Calculated properties

r2SCAN+rVV10 gives orthorhombic SnGe$_{4}$Si$_{3}$ in Amm2 a shear modulus of 54 GPa and an elastic modulus (E) of 131 GPa. DFT (PBEsol) gives a (10$\bar{1}$1)-oriented rhombohedral Li$_{6}$WO$_{6}$ surface in R$\bar{3}$ an ionisation energy of 4.98 eV. r2SCAN+rVV10 predicts that a (100)-oriented tetragonal Cu$_{2}$MgI$_{4}$ surface in I$\bar{4}$2m has a specific surface energy of 0.24 J/m2. r2SCAN meta-GGA gives cubic magnesium oxide in Fm$\bar{3}$m an electron–phonon contribution to dE_g/dT near 300 K (r2SCAN phonons, no thermal expansion) of -0.469 meV/K. r2SCAN+rVV10 predicts that trigonal KAuIn$_{2}$SeS$_{3}$ in P3m1 has a magnetization M of 0.00 μB per atom. r2SCAN+U gives Mn4Ta2O9 in P-3c1 a heat of formation of -2.62 eV atom⁻¹. r2SCAN+U+rVV10 gives paramelaconite (Cu$_{4}$O$_{3}$) a theoretical band gap E$_{g}$ of 1.25 eV. Experimentally, Cu4O3 (paramelaconite, I41/amd) has an optical gap of 1.75 eV (298 K, approximate, sputtered film, direct allowed transition assumed, Tauc plot). r2SCAN meta-GGA predicts that orthorhombic Ca$_{2}$MgGeO in Imma has a theoretical band gap E$_{g}$ of 0.00 eV. r2SCAN meta-GGA gives ZrO2 in P42/nmc an electronic contribution to the dielectric constant from r2SCAN of 5.07. Measurements on ZrO2 (P42/nmc) find an electronic permittivity of 4.9 (tetragonal, average over directions). r2SCAN meta-GGA predicts that monoclinic SrSnTe$_{2}$ in Pm has a ρ$_{calc}$ of 5.27 g/cc, a formation energy with respect to competing phases of 16 meV atom⁻¹ and a cohesive energy (E$_{coh}$) of 3.54 eV atom⁻¹. the study of doping limits (r2SCAN, against HSE06's band edges) gives Li3Y4AgSe8 in R-3m a p-type doping limit above the VBM of 0.74 eV, a depth of the n-type pinning level below the bottom of the conduction band of 1.19 eV and a lower of the n-type and p-type doping limits of 0.74 eV. r2SCAN+rVV10 gives monoclinic Ag$_{2}$ZnSnTe$_{3}$S in Cm a magnetization M of 0.00 μB per atom. r2SCAN+rVV10 gives a (102)-oriented tetragonal Cd$_{2}$ZnBeS$_{4}$ surface in I$\bar{4}$ a specific surface energy of 0.65 J/m2. r2SCAN meta-GGA predicts that CoGa2Al6 in P-62m has a ρ$_{calc}$ of 4.27 g/cc, a formation energy with respect to competing phases of 55 meV atom⁻¹, a cohesive energy (E$_{coh}$) of 3.67 eV atom⁻¹ and a density of states at the Fermi level of 0.26 per eV per atom. r2SCAN meta-GGA gives the (11-20) surface of AlSb in P63mc a specific surface energy of 0.62 J/m2. DFT (PBEsol) gives the (001) surface of Sc2ON in I41/amd a specific surface energy of 1.38 J/m2. r2SCAN meta-GGA predicts that a (001)-oriented triclinic Ag$_{7}$Al$_{7}$TcHF$_{32}$ surface in P1 has a specific surface energy of 0.35 J/m2. r2SCAN+rVV10 gives triclinic Sc$_{31}$As$_{10}$S$_{30}$ in P$\bar{1}$ a bulk modulus B$_{0}$ of 57 GPa. DD-r2SCANH with spin-orbit coupling gives orthorhombic Hg$_{2}$Zn$_{3}$Sn$_{5}$P$_{10}$ in Fdd2 a theoretical band gap E$_{g}$ of 1.18 eV. r2SCAN meta-GGA gives tetragonal potassium metagallate in I$\bar{4}$2d a magnetization M of 0.00 μB per atom. r2SCAN meta-GGA predicts that monoclinic SnTa$_{2}$O$_{6}$ in C2 has a heat of formation of -2.64 eV atom⁻¹. HSE06, as a correction to r2SCAN+rVV10 gives a (100)-oriented orthorhombic GeSi$_{2}$O$_{6}$ surface in Pnma (against: GaAs) a HSE06 depth of the valence band maximum below the vacuum level of 9.74 eV and a depth of the HSE06 conduction band minimum below the vacuum level of 3.74 eV. DFT-LDA predicts that tetragonal Ti$_{2}$AuC in P4/nmm has a magnetization M of 0.00 μB per atom. the Bethe-Salpeter equation (on r2SCAN's bands, from G0W0's gap) gives rhombohedral As$_{2}$S$_{9}$ in R32 (gap: G0W0) a theoretical first bright exciton energy (based on the G0W0 gap) of 3.10 eV. r2SCAN meta-GGA gives orthorhombic Sc$_{2}$TiTa$_{2}$Si$_{4}$ in Pnma a magnetization M of 0.00 μB per atom. HSE06 hybrid DFT gives monoclinic RbSc$_{3}$Te$_{5}$ in C2/m a theoretical minimum direct band gap of 1.23 eV and a theoretical energy gap including spin-orbit interaction of 0.81 eV. HSE06 hybrid DFT predicts that K2Sc3InSe6 in C2/m has a theoretical band gap E$_{g}$ of 1.74 eV. DD-r2SCANH with spin-orbit coupling gives monoclinic La$_{2}$AgPO$_{2}$ in C2/m a difference between the lowest direct and fundamental band gaps (E$_{dir}$ − E$_{g}$) in DD-r2SCANH of 0.14 eV. r2SCAN meta-GGA predicts that tetragonal zinc tin nitride in P$\bar{4}$m2 has an average volume per atom of 13.4 Å³ per atom. r2SCAN+rVV10 gives a (101)-oriented tetragonal hafnium diantimonide surface in I4/mcm a specific surface energy of 1.25 J/m2. r2SCAN meta-GGA predicts that orthorhombic Ba$_{2}$LuGaSe$_{5}$ in Cmc2$_{1}$ (elements: metals) has a formation energy of the most stable exchange antisite pair of 1.40 eV. r2SCANh predicts that La7Cu8RhO16 in C2/m has a ρ$_{calc}$ of 5.59 g/cc and a formation energy with respect to competing phases of 60 meV atom⁻¹.